{"formula": "Sc5GeS4", "case": "(110)-oriented film, around 12 Å thick, {210} surface in the parent cubic setting, substitutional Y on the outermost Sc sites", "xc": "mBEEF", "density of states within about 0.2 eV of the Fermi energy [states/eV per atom]": 0.470}
{"formula": "Ca3MnGa3Ge2", "case": "(10-10)-oriented film, film thickness ~12 Å, plane indexed on the ordered lattice, Y replacing the outermost Ca atoms", "xc": "DFT-PBEsol", "density of states within about 0.2 eV of the Fermi energy [states/eV per atom]": 0.496, "spin polarization near E_F [%]": -41.56, "highest spin moment of any atom [Bohr magnetons]": 3.218}
{"formula": "Ti4CoCu3 (100)", "sg": "I4mm, #107", "case": "8.6-Å-thick slab", "xc": "DFT-r2SCAN", "density of states within about 0.2 eV of the Fermi energy [states/eV per atom]": 0.794}
{"formula": "RhCu3", "sg": "I4/mmm, #139", "xc": "DFT-HSE06", "density of states within about 0.2 eV of the Fermi energy [states/eV per atom]": 0.244, "average electron speed at the Fermi level [10⁵ m/s]": 3.153}
{"formula": "SrMgAgSn2 (100)", "sg": "I-4m2, #119", "case": "6.9-Å-thick slab", "xc": "DFT-r2SCAN", "density of states within about 0.2 eV of the Fermi energy [states/eV per atom]": 0.428}
{"formula": "NiHfAs2", "case": "(001) film, about 13 Å thick (on the ordered crystal's own axes), with Bi for the outermost As", "xc": "SCAN+rVV10", "density of states within about 0.2 eV of the Fermi energy [states/eV per atom]": 0.389}
{"formula": "Pt2CuIn4 (11-20)", "sg": "R-3m, #166", "case": "10.7-Å-thick slab", "xc": "DFT (LDA)", "density of states within about 0.2 eV of the Fermi energy [states/eV per atom]": 0.479}
{"formula": "Fe5Ga (100)", "sg": "C2/m, #12", "case": "6.9-Å-thick slab", "xc": "DFT-r2SCAN", "density of states within about 0.2 eV of the Fermi energy [states/eV per atom]": 0.550, "spin polarization near E_F [%]": -29.16, "highest spin moment of any atom [Bohr magnetons]": 2.993}
{"formula": "AgCuAu2Sn2 (100)", "sg": "Immm, #71", "case": "7.9-Å-thick slab", "xc": "WC", "remark": "doubtful", "density of states within about 0.2 eV of the Fermi energy [states/eV per atom]": 0.284}
{"formula": "YbSn3", "case": "(111)-oriented film, about 11 Å thick, with lead in place of the outermost tin", "xc": "DFT-HSE06", "density of states within about 0.2 eV of the Fermi energy [states/eV per atom]": 0.362}
{"formula": "ZrNiB4 (110)", "sg": "Cmmm, #65", "case": "11.2-Å-thick slab", "xc": "DFT-PBEsol", "density of states within about 0.2 eV of the Fermi energy [states/eV per atom]": 0.322}
{"formula": "ordered W0.6Mo0.4Ge0.4Si1.6 (110)", "sg": "C2/m, #12", "case": "7.8-Å-thick slab", "xc": "DFT-PBEsol", "density of states within about 0.2 eV of the Fermi energy [states/eV per atom]": 0.463}